Computed values

crystal, symmetry, case, functional, remark, result
CaF2-type CoSi2, -, Cr incorporated on the Co sublattice, r²SCAN, not checked against measurements, lowest principal value of the elastic dipole (positive if it expands the crystal) 3.8 eV; middle principal value of the elastic dipole (positive if it expands the crystal) 11.6 eV; highest principal value of the elastic dipole (positive if it expands the crystal) 11.6 eV
the reaction Ir(C2H4)2(acac)(g) + 47/4 O2(g) → Ir(s) + 9 CO2(g) + 15/2 H2O(g), -, acac: acetylacetonate, ωB97M(2) with measured sublimation enthalpies, the same calculation in ωB97M-V missed its lab check, reaction enthalpy at 298 K -51.44 eV
electron-attachment-induced fragmentation of vapor-phase SnHBr3 into SnHBr2⁻ and neutral Br, -, -, CCSD(T)//ωB97X-D3(BJ), not checked against measurements, thermochemical threshold energy at 0 K -0.18 eV
third intermediate in the aqueous cleavage of the Si-O bond of SiF3-OSi(OH)3 (a cluster model of SiO2) by water (helped by ethylenediamine), -, "3 further explicit waters, etchant at 1 mol/L, associative path; at this point: adduct", B3LYP-D4/C-PCM, -, Si-O distance (bond to the leaving group) 1.741 Å
MgO, -, "vacancy-H pair (Vac(Mg)–H(i)), charge 0, spin 1/2, about C4v symmetry, nucleus: O with 5 Mg at 2.02 to 2.06 Å, 3.05 Å from the atom with the most spin, mean of 4 alike", HSE, "HSE06, which gave the structure, may spread the hole too far", isotropic ¹⁷O hyperfine coupling a -2.64 MHz; axial ¹⁷O hyperfine coupling b (A∥ = a + 2b) -4.80 MHz; quadrupole coupling eQVzz/h of ¹⁷O 0.80 MHz; field-gradient asymmetry η 0.77; net spin on the atom (in its Voronoi cell) 0.027 electrons; net s spin on the atom (in its PAW sphere) 0.001 electrons
alpha-quartz SiO2, "P3221, #154", "C-Cu pair (C(O)–Cu(i)), charge 0, spin 1/2, about C1 symmetry, nucleus: C with 2 Si at 1.76 Å and 1 Cu at 1.82 Å, part of the defect and with the most spin", DD-PBE0 on HSE06 geometries, -, isotropic ¹³C hyperfine coupling a 76.7 MHz; axial ¹³C hyperfine coupling b (A∥ = a + 2b) 61.8 MHz; net spin on the atom (in its Voronoi cell) 0.753 electrons
wurtzite-structure AlN with 33.3% of its cation sites occupied by Sc, -, "(0001) thin film under +1% biaxial strain, one quasirandom Al32Sc16N48 supercell", r²SCAN+rVV10, not checked against measurements, longitudinal sound speed along c at open circuit 8.67 km/s
diffusion of the Al vacancy along the coincidence interface of RhAl(110) with O-terminated α-quartz SiO2(0001), -, "10:6 surface unit cells, twist angle 0°, in-plane strain in SiO2 of 0.9% and -1.1%", r²SCAN, "this method missed its lab check; an idealized interface; metastable, as the host can rebuild around the defect", "migration barrier (along [001]) 1.62 eV; migration barrier (along [1-10]) 2.17 eV; migration barrier in the easiest direction minus the bulk's -0.60 eV; migration barrier in the easiest direction minus the bulk's, plus the segregation energy 0.56 eV"
amorphous HfO2 on monolayer WSe2, -, mean line of the regular W atoms inside the monolayer WSe2 in a stack, r²SCAN ΔSCF on HSE06+D3(BJ) geometries, one small model of the interface, "core-level W 4f7/2 binding energy (from the valence band maximum of monolayer WSe2, calibrated to one measured line) 31.52 eV"
"Si(100)-(2×1) with every dimer capped by one OH and one H, the OH groups aligned on one side of the row", -, "O atom (in C5H8O2; bonded to H and C; accepting an H bond from O, donating an H bond to O) of reacted acetylacetone (enol) (inserted into a surface Si-Si bond), adsorbate coverage of 0.85 per nm²", r²SCAN ΔSCF on r²SCAN+rVV10 geometries, other products may be lower, "core-level O 1s binding energy (from the vacuum level of the adsorbate-free surface, calibrated to one measured line) 537.62 eV"
dissociative electron capture by gaseous NiBr(NH2) to form the NiBr⁻ anion and neutral NH2, -, -, r²SCAN-D4//ωB97X-D3(BJ), not checked against measurements; a ground state's spin is unsure, thermochemical threshold energy at 0 K 1.70 eV
an isolated pair of neutral F and Tc atoms, -, "lowest electronic state found, positive if the Tc end is positive", scalar-relativistic r²SCAN, -, dipole moment (1.1 Å apart) -3.19 D; dipole moment (1.2 Å apart) -2.37 D; dipole moment (1.3 Å apart) -1.73 D; dipole moment (1.4 Å apart) -0.72 D; dipole moment (1.5 Å apart) 0.24 D; dipole moment (1.6 Å apart) 1.15 D
GaN, -, "Zn-H pair (Zn(Ga)–H(i)), charge 0, atom: N with 3 Ga at 1.91 to 1.95 Å and 1 Zn at 1.94 Å, 1.9 Å from the defect", r²SCAN, -, Bader charge of N (ground state) -1.60 e; change in the Bader charge of N (from the perfect crystal) 0.01 e
"slab model of the orthorhombic Pca21 Hf0.5Zr0.5O2 (100) surface (free-standing, 8 cation layers)", -, "P ∥ c, alternating Hf/Zr planes, 2 H2O(ads)/26 Å² on each face", HSE06 on r²SCAN+rVV10 geometries, not checked against measurements; sensitive to the arrangement of H, "vacuum level at the polarization's positive face minus that at its negative face -0.44 eV; change in ionisation energy from the bare film (from the bulk band edge, mean of both faces) -1.67 eV"
substitutional Al at the Ti site in an amorphous Ta2O5 stack between TiN(001) electrodes with 5.2 extra O/nm², -, "site in the electrode's interface layer (interface 1), CN(N) = 5, CN(O) = 1, 8.6×10¹³ cm⁻²", HSE, one site in one model, Bader charge of the Al atom 2.53 e
surface reaction Al(CH3)3(ads) + RhF6(ads) → Al(CH3)3F(ads) + RhF5(ads) on Rh(111), -, -, harmonic transition-state theory on optB88-vdW//rev-vdW-DF2, "the same calculation in rev-vdW-DF2 missed its lab check on barriers; a bond is so stretched that an adsorbate may be little more than its pieces; a pose with a barely broken bond is lower; only an estimate, as no saddle converged; further bonds break past the saddle", "log10 of the backward rate constant in s⁻¹ (300 °C, per site at unit coverages) -0.4"
clean (-111) surface of monoclinic ZrO2, -, "ordered monolayer of the thiol C10H5F17S (R-SH → RS* + H*, R = 1H,1H,2H,2H-perfluorodecyl, H* on a surface anion)", rev-vdW-DF2, "not checked against measurements; a small difference, which magnifies errors; at one density or more, protons moved, so the layer isn't quite the equation's product", "reaction energy per added molecule (on going from 2.25 to 3.38 per nm², negative if favourable) -1.4 eV"
reaction Ru(PhEt)(chd)(g) → Ru(s) + PhEt(g) + C6H6(g) + H2(g), -, "PhEt: ethylbenzene, chd: 1,3-cyclohexadiene", CCSD(T) with measured sublimation enthalpies, -, reaction enthalpy at 298 K -0.74 eV
SiH4 adsorbed at the a-Al2O3 surface with an F density of 7.2 per nm², -, 0.90 intact molecules per nm², r²SCAN+rVV10, "one small patch, and a learned potential made the glass; the surface is metastable, as it has a lower form", net Bader charge on the adsorbate 0.04 e; vacuum level shift on adsorption -0.49 eV
model 2 of an O vacancy with added 2 F near the a-SiO2/a-InGaZnO4 interface, -, distance from interface 2 into the amorphous SiO2: 5.7 Å, HSE, one site in one model, net spin moment (charge state 0) 0.00 μB
dissociation of adsorbed SiH3Cl into adsorbed SiH2Cl and H on Mo(110), -, -, harmonic transition-state theory on r²SCAN+rVV10//rev-vdW-DF2, "the same calculation in rev-vdW-DF2 missed its lab check on barriers; it probably has a faster way to split; no saddle, as the path falls straight to the products", "log10 of the forward rate constant in s⁻¹ (200 °C) 11.8; log10 of the forward rate constant in s⁻¹ (300 °C) 12.0; log10 of the forward rate constant in s⁻¹ (400 °C) 12.1; log10 of the backward rate constant in s⁻¹ (300 °C, per site at unit coverages) 7.6; log10 of the reaction probability per collision from the gas (300 °C) 0.0"
change from octahedral [Cd(OH)2(H2O)4] (S = 0) to trigonal bipyramidal [Cd(OH)2(H2O)3] (S = 0) in aqueous medium, -, water in the balanced reaction taken as liquid, ωB97M-V/SMD//B3LYP-D4 with 12 explicit outer waters and a learned potential's vibrations, not checked against measurements; unsure by about 10 kJ/mol, standard Gibbs energy change at 25 °C 7.0 kJ/mol
ZnSe, "F-43m, #216", "Frank partial of vacancy type, Burgers vector b = 1/3⟨111⟩, dislocation line ∥ ⟨110⟩, stacking fault plane (111), most stable core found, periodic dipole array, core–core distance 17 Å", dielectric-dependent r²SCAN hybrid on r²SCAN geometries, "not checked against measurements; a split core, whose energy depends on the cell", "line energy (core, elastic and stacking fault parts, mean of the Se and Zn cores) 0.876 eV/Å"
HfO2/SiO2 on strained Si0.5Ge0.5(001) with the in-plane lattice constant of Si, -, model's 3 Si atoms bonded to two O and two Si in the Si0.5Ge0.5 in a stack, PBEsol on HSE06 geometries, atoms' shifts narrowly missed their lab check; one small model of the interface; the alloy is an ordered stand-in; the frozen core made Si's shifts 12% too large in test molecules, mean initial-state Si 2p binding-energy shift (relative to the mean line inside the Si0.5Ge0.5) 0.81 eV; lowest initial-state Si 2p binding-energy shift (relative to the mean line inside the Si0.5Ge0.5) 0.53 eV; highest initial-state Si 2p binding-energy shift (relative to the mean line inside the Si0.5Ge0.5) 1.05 eV
vitreous Ta3N5, -, "reaction Ta-N + H2O → Ta-OH + H-N of one molecule with one Ta-N bond, pre-reactive complex, one site selected for low ETS: d(Ta–N) = 2.06 Å, CN(attacked Ta) = 6 N, CN(leaving N) = 3 Ta, angles to the bond 103° and 119°", r²SCAN+rVV10, a learned potential made the glass; other bonds change too, Bader charge of the attacked Ta 2.60 e; Bader charge of the leaving N -1.58 e; Bader charge of the molecule's O -1.32 e; Bader charge of the transferred H 0.64 e
IrAl, "Pm-3m, #221", "free-standing 0.57 nm diameter [111] nanowire, 10 atoms per unit cell, composition Al5Ir5, T = 300 K, transport along the wire axis", RPBE on rescaled r²SCAN geometries, not checked against measurements, ballistic conductance (Fermi level shifted by -0.2 eV) 0.557 G₀; ballistic conductance (Fermi level shifted by -0.1 eV) 1.49 G₀; ballistic conductance (Fermi level shifted by +0.1 eV) 2.67 G₀; ballistic conductance (Fermi level shifted by +0.2 eV) 2.93 G₀
F on O's site in amorphous In-Ga oxide (In:Ga = 1:2), -, mean over 3 sites with 1 In + 2 Ga around the replaced O, HSE, a learned potential made the glass; not checked against measurements, "reaction energy of filling the O vacancy (negative if favourable) (from ½F2, charge 0 when empty and +1 when filled, Fermi level at the conduction band minimum) -4.40 eV; reaction energy of filling the O vacancy (negative if favourable) (from ½F2, charge +2 when empty and +1 when filled, Fermi level at the conduction band minimum) -4.05 eV"
superlattice of alternating rutile TiO2 and SnO2 layers in the (001) orientation, -, "1 and 3 cation planes in turn, stress-free, space group Cmmm, the ideal rutile cell's axes a ≤ b", GGA-PBEsol, not checked against measurements, lattice constant a 4.722 Å; lattice constant b 4.722 Å; lattice constant c 3.153 Å; volume per formula unit 35.16 Å³; largest deviation of a cell angle from 90° 0.1 degrees
isolated system of one neutral silver atom and one neutral antimony atom, -, "lowest potential curve found, separated-atom asymptote set to zero", scalar-relativistic CCSD(T), not checked against measurements, interaction energy (1.3 Å apart) 73.25 eV; interaction energy (1.4 Å apart) 46.59 eV; interaction energy (1.5 Å apart) 29.51 eV; interaction energy (1.6 Å apart) 18.47 eV; interaction energy (1.8 Å apart) 6.593 eV; interaction energy (2 Å apart) 1.507 eV
HfO2/SiO2 on Si(001) (model 2), -, mean line of the regular Hf atoms inside the amorphous HfO2 in a stack, r²SCAN ΔSCF on HSE06 geometries, one small model of the interface, "difference of the Hf 4f binding energy from that of gaseous HfF4 (the solid's counted from the valence band maximum of Si, and the gas's from the vacuum level) -8.24 eV"
NiAl, "Pm-3m, #221", "step along [001] on the (110) surface, stepped (430) surface, terraces 14.2 Å across, non-reconstructed one-layer step, edge termination of second-lowest PBEsol formation energy with chemical potentials halfway between their limits, most undercoordinated atom Ni (8 neighbors), depleted in Al by 0.5 atoms per repeat length relative to bulk and terraces, values for the Al with 13 neighbors inside a 2.98 Å radius", GGA-PBEsol, -, outward displacement from the bulk site (normal to the vicinal surface) 0.01 Å; mean change in its bond lengths from the bulk -0.3 %
3-layer stack of H-MoTe2 in AbA BcB AbA stacking, -, "registry given bottom first, anions in caps, applied Ez = D/ε0 with z pointing up, frozen ions", r²SCAN+rVV10, not checked against measurements, calculated band gap at 2 V/nm 0.853 eV